Calculated properties

r²SCAN gives MgZr5Ir6 (Immm) an optical dielectric constant (real part, 633 nm) of -1.5 and an ε_2 at 633 nm of 23.
r²SCAN predicts that YAu3Ga2 (C2/m, No. 12) has an avg. Bader vol. (Y) of 16.4 Å³, an avg. Bader vol. (Au) of 23.3 Å³ and an avg. Bader vol. (Ga) of 14.7 Å³.
r²SCAN predicts that MoRu2Zn (Fm-3m) has a cell volume per atom of 14 Å^3/atom.
r2SCAN+U shifted to the HSE06 gap predicts that Cs2Co2PaO6 (P21/m) has a calculated absorption edge offset above E_g of 0.53 eV, an absorption threshold for vertical transitions at α = 10 μm⁻¹ of 3.87 eV, an α_direct at λ = 589 nm of 0.00 per μm and an ideal solar conversion efficiency of a 0.5 micron thick PV cell without phonon-assisted absorption of 4.2 %.
r²SCAN predicts that MoCrNi14 (P4/mmm) has a closest Ni–Ni contact distance of 2.46 angstrom, a nearest-neighbour Cr–Ni distance of 2.49 angstrom and a nearest-neighbour Mo–Ni distance of 2.49 angstrom.
r²SCAN gives ScTi2Pd3 (Cmmm, No. 65) a cell volume per atom of 17 Å^3/atom.
r²SCAN predicts that Th2CuAuAl6 (P4mm, No. 99) has an average Bader charge of Th of 1.58 e, an average Bader charge of Cu of -2.31 e, an average Bader charge of Au of -3.24 e and an average Bader charge of Al of 0.40 e.
r²SCAN predicts that Y8Ge5S (I-4, No. 82) has an occupation n_3p per S atom of 4.7 and an occupied S 3p band centre relative to E_F of -5.13 eV.
r²SCAN gives CaIrCuSi2 (I-4m2, No. 119) an absorption cross section per unit volume of a small sphere in water from 400 to 700 nm of 29 μm²/μm³ and an absorption cross section per unit volume of a small sphere in water from 700 to 1350 nm of 4.9 μm²/μm³.
r²SCAN gives Sc2Ni6Si (P-3m1, No. 164) an average Bader charge of Sc of 1.61 e, an average Bader charge of Ni of -0.57 e and an average Bader charge of Si of 0.23 e.
r2SCAN+rVV10 predicts that Sr3ZnAl (Cmcm, No. 63) (remark: metallic, and in good metals electrons carry most of the heat) has a bulk-to-shear modulus ratio of 1.47, a longitudinal sound velocity of 3.56 km/s, a shear wave velocity of 2.13 km/s, a mean sound velocity v_m of 2.35 km/s, a Debye temperature (Θ_D) of 215 K and a minimum lattice thermal conductivity of 0.41 W/(m K).
r²SCAN gives Ca2PdInO6 (P2_1/c, No. 14) an occupation n_4d per Pd atom of 7.7, an occupied Pd 4d band centre relative to E_F of -4.02 eV, an occupation n_5s per In atom of 0.5, an occupied In 5s band centre relative to E_F of -5.27 eV, an occupation n_5p per In atom of 0.7 and an occupied In 5p band centre relative to E_F of -3.34 eV.
r2SCAN+U gives ZnNiMnO4 (P4_122, No. 91) a bulk modulus B of 190 GPa.
r²SCAN predicts that La2NCl2F (Ibam, No. 72) has an occupation n_5d per La atom of 1.4, a DOS-weighted average of E − E_VBM over occupied La 5d states of -2.58 eV, an occupation n_4f per La atom of 0.2, a DOS-weighted average of E − E_VBM over occupied La 4f states of -1.30 eV, an occupation n_2p per N atom of 3.8 and a DOS-weighted average of E − E_VBM over occupied N 2p states of -0.63 eV.
r²SCAN gives Sr2LaRuO6 (P2_1/c, No. 14) a density of states effective mass for electrons of 2.2 m0, an effective conduction band density of states (300 K) of 8.4e+19 per cm³, an energy difference from the first conduction band to the next with the same spin of 0.27 eV, an effective mass of holes of 3.8 m0, a m_dh* of 5.3 m0 and a N_v at room temperature of 3.1e+20 per cm³.
r²SCAN gives Y3Ru2Ga4 (C2/m) a nearest-neighbour Ru–Ga distance of 2.51 angstrom and a nearest-neighbour Y–Ga distance of 2.97 angstrom.
HSE06 gives Sr3Er2UAs6 (C2/m, No. 12) (remark: 4f levels left out) a calculated direct gap E_g^dir of 1.38 eV, a calculated band gap in the presence of spin-orbit coupling of 1.19 eV and a calculated smallest same-k valence-to-conduction gap with SOC of 1.22 eV.
r²SCAN predicts that La8CuGa2 (C2/m, No. 12) has a La 5d PDOS at E_F (states/eV/La atom) of 0.86, a La 4f PDOS at E_F (states/eV/La atom) of 0.11, a Cu 3d PDOS at E_F (states/eV/Cu atom) of 0.11, a Ga 4s PDOS at E_F (states/eV/Ga atom) of 0.029 and a Ga 4p PDOS at E_F (states/eV/Ga atom) of 0.31.
r2SCAN+rVV10 shifted to the HSE06 gap predicts that C4H4O4N2 (P2_1/c, No. 14) has a long-wavelength refractive index of 1.98, an electronic dielectric constant of 3.92, a real part of the complex refractive index at 589 nm of 2.20, a long-wavelength birefringence of 0.951, a double refraction for 589 nm light of 1.317 and an Abbe value of 3.9.
HSE06 gives C11H16O2 (P21) a calculated direct gap E_g^dir of 5.37 eV and a calculated band gap in the presence of spin-orbit coupling of 5.36 eV.
r²SCAN gives CaAg3Sn3 (R-3, No. 148) an avg. Bader vol. (Ca) of 15.0 Å³, an avg. Bader vol. (Ag) of 21.4 Å³ and an avg. Bader vol. (Sn) of 28.7 Å³.
r2SCAN+rVV10 predicts that Mg4TeSe2S (P-4m2, No. 115) has a bulk-to-shear modulus ratio of 3.04, a longitudinal sound velocity of 4.70 km/s, a shear wave velocity of 2.25 km/s, a mean sound velocity v_m of 2.53 km/s, a Debye temperature (Θ_D) of 251 K and a minimum lattice thermal conductivity of 0.57 W/(m K).
r²SCAN predicts that CaMgSn (Pnma) has a Ca 3d PDOS at E_F (states/eV/Ca atom) of 0.046, a Sn 5s PDOS at E_F (states/eV/Sn atom) of 0.002 and a Sn 5p PDOS at E_F (states/eV/Sn atom) of 0.023.
r²SCAN predicts that KAg2BiF8 (P-1, No. 2) has an effective electron mass at 9° to the b* axis of 6.6 m0 and an electron effective mass along a direction 9° from [100] of 38 m0.